{"formula": "a free-standing (-101) film of 8 cation layers cut from monoclinic (P21/c) HfO2", "case": "with 3 NH3 taken up on each face per 35 Å² cell", "xc": "LDA on r2SCAN+rVV10 geometries", "remark": "not checked against measurements; some molecules are loosely bound and turn easily; sensitive to the arrangement of H", "abs(E_vac(top face) − E_vac(bottom face)) [eV]": 0.01}
{"formula": "gas-phase reaction Ga(C5Me5) → Ga + C5Me5", "xc": "a collision-limit estimate on PBE0-D3(BJ)", "remark": "not checked against measurements", "upper limit of log10 k∞ (k∞ in s⁻¹) at 200 °C": -17.9, "upper limit of log10 k∞ (k∞ in s⁻¹) at 300 °C": -11.8, "upper limit of log10 k∞ (k∞ in s⁻¹) at 400 °C": -7.5}
{"formula": "gaseous Cu(acac)(py)", "case": "name: (acetylacetonato)(pyridine)copper", "xc": "PBE0-D3(BJ)//ωB97X-D3(BJ)", "remark": "not checked against measurements; the double hybrid and the other functionals disagree", "ionization energy without geometry relaxation [eV]": 6.51, "adiabatic ionization energy [eV]": 6.11}
{"formula": "CO2 adsorbed on silicon (100)-(2×1) with one NH2 and one H on every dimer, the NH2 groups lined up on the same side of the row", "case": "coverage 0.85 per nm², intact", "xc": "r2SCAN+rVV10", "remark": "at best metastable, as a reacted form is lower in r2SCAN+rVV10", "q_ads (Bader, net) [e]": -0.03, "ΔE_vac on adsorption [eV]": 0.06}
{"formula": "zincblende SiGe", "case": "phosphorus replacing germanium complexed with a silicon vacancy defect (P_Ge–Vac_Si), an ordered alloy, net spin 0 μB at charge +1 and 1 μB at charge 0", "xc": "HSE06", "remark": "such barriers missed their lab check, and real ones can be far lower", "Marcus barrier height for electron trapping at the defect with charge +1 [eV]": 1.32, "height of the crossing point above the initial-state minimum in the configuration coordinate diagram, hole capture at q = 0 [eV]": 0.00, "Marcus barrier for hole capture in charge state 0 [eV]": 0.00}
{"formula": "AlSb", "case": "manganese interstitial defect (Mn_i)", "xc": "r2SCAN+rVV10", "remark": "a lower state may be missing", "number of unpaired electrons (q = +2)": 5, "number of unpaired electrons (q = +1)": 4, "local magnetic moment on the Mn atom in charge state +2, within its PAW sphere [μ_B]": 4.16, "local magnetic moment on the Mn atom in charge state +1, within its PAW sphere [μ_B]": 3.74}
{"formula": "gaseous NbCl5(PH3)", "case": "name: pentachloro(phosphine)niobium", "xc": "binary-encounter-Bethe (BEB) theory on G0W0 levels//ωB97X-D3(BJ)", "remark": "not checked against measurements", "total electron impact ionisation cross-section at 12 eV [Å²]": 0.677, "total electron impact ionisation cross-section at 15 eV [Å²]": 4.26, "total electron impact ionisation cross-section at 20 eV [Å²]": 11.2, "total electron impact ionisation cross-section at 30 eV [Å²]": 19.9, "total electron impact ionisation cross-section at 50 eV [Å²]": 26.2, "total electron impact ionisation cross-section at 70 eV [Å²]": 27.0}
{"formula": "zinc-blende GaAs", "sg": "F-43m", "case": "B on Ga's site next to a vacancy of As, net spin 0 μB at charge +1 and 1 μB at charge 0, in a metastable form at charge 0", "xc": "DD-r2SCAN", "remark": "such values missed their lab check", "Franck–Condon relaxation energy in charge state +1 after a vertical transition from charge state 0 [eV]": 0.19, "Huang-Rhys parameter for charge state +1, from the relaxed geometry of charge state 0": 7.7, "effective phonon energy at charge +1, +1/0 configuration coordinate [meV]": 25, "Franck–Condon relaxation energy in charge state 0 after a vertical transition from charge state +1 [eV]": 0.14, "Huang-Rhys parameter for charge state 0, from the relaxed geometry of charge state +1": 6.1, "effective phonon energy at charge 0, +1/0 configuration coordinate [meV]": 22}
{"formula": "amorphous In-Ga oxide (In:Ga = 1:5)", "case": "Ga atom (bonded to 5 O; 3.68 Å from the defect) at an O vacancy holding one H (charge -1; as H on metal; the missing O was bonded to 3 Ga; nearest metals Ga at 1.8 Å, Ga at 1.8 Å, Ga at 2.0 Å, Ga at 3.3 Å and Ga at 3.6 Å)", "xc": "LAK on r2SCAN geometries", "remark": "such values missed their lab check; a learned potential made the glass; metals trap two of the electrons, and in HSE06 such forms are almost never as stable as charge +1", "⁷¹Ga quadrupole coupling C_Q (eQV_zz/h) [MHz]": -13.5}
{"formula": "pristine Mo(110)", "case": "band of the antisymmetric stretch of H bonded to Mo and Si (mixed with the symmetric stretch of H bonded to Mo and Si; 2 modes per cell) at the reacting site before the step SiH3* → SiH2* + H* (earlier: SiH4 dissociates at its bond to H), 1.1 nm² cell", "xc": "r2SCAN+rVV10", "remark": "not checked against measurements", "IIR per cell (E ⊥ surface) [km/mol]": 3.0}
{"formula": "gas-phase reaction WCl5 + cyclo[OSiH2OSiH2OSiH2OSiH2] → W(OSiH2OSiH2OSiH2OSiH2Cl)Cl4", "case": "second reactant: a molecular model of a siloxane ring of four Si; surface modeled: silica", "xc": "PBE0-D3(BJ)//ωB97X-D3(BJ)", "remark": "not checked against measurements; the new group bends back onto the metal, which a surface may not allow; strong spin-orbit coupling is left out", "H(products) − H(reactants) at 298 K [kJ mol⁻¹]": -58.6}
{"formula": "In-Ga-Zn oxide (amorphous, 1:3:6 metal atomic ratio)", "case": "O atom (bonded to 1 Ga and 3 Zn; 3.50 Å from the defect) at interstitial H (charge +1; as a hydroxyl; nearest metals Zn at 2.5 Å, Zn at 2.5 Å, Zn at 2.6 Å, Ga at 3.1 Å and In at 3.6 Å)", "xc": "LAK on r2SCAN geometries", "remark": "such values missed their lab check; a learned potential made the glass; includes a lasting rearrangement of the glass", "NQCC C_Q for ¹⁷O [MHz]": 2.13}